1. Tl4Sc3USe8 in R-3m: r²SCAN+rVV10 max. atomic-sphere spin moment ms 2.49 μ_B
2. monoclinic Hg2In3TiCl6 in C2/m: r²SCAN+U+rVV10 E_form -1.04 eV per atom